Simulation summary

* W₂VCN₂ [P6̄m2], (112̄0)-oriented surface, 5.7 Å thick film: optB88-vdW electronic DOS in a window of about ±0.2 eV centered on the Fermi energy 0.549 states/eV per atom
* ordered Ta₀.₇₅Nb₀.₂₅N [Imm2], (100)-oriented surface, 7.3 Å thick film: DFT-r2SCAN electronic DOS in a window of about ±0.2 eV centered on the Fermi energy 0.456 states/eV per atom
* Ni2GeSi [P21/m], (001) surface, 17.0 Å film: DFT-PBEsol electronic DOS in a window of about ±0.2 eV centered on the Fermi energy 0.350 states/eV per atom
* Sn₃AuBa [I4mm], (100)-oriented surface, 10.0 Å thick film: r2SCAN+SOC (remark: doubtful) electronic DOS in a window of about ±0.2 eV centered on the Fermi energy 0.287 states/eV per atom